First-principles data

[r²SCAN+U] PbFeO(BO3) in Pnma, no. 62: mean net atomic charge of Pb from Bader analysis = 1.39 e, mean net atomic charge of Fe from Bader analysis = 1.96 e, mean net atomic charge of B from Bader analysis = 2.40 e, mean net atomic charge of O from Bader analysis = -1.44 e
[r²SCAN] Ti5Sb3N in P63/mcm, no. 193: mean net atomic charge of Ti from Bader analysis = 1.24 e, mean net atomic charge of Sb from Bader analysis = -1.47 e, mean net atomic charge of N from Bader analysis = -1.80 e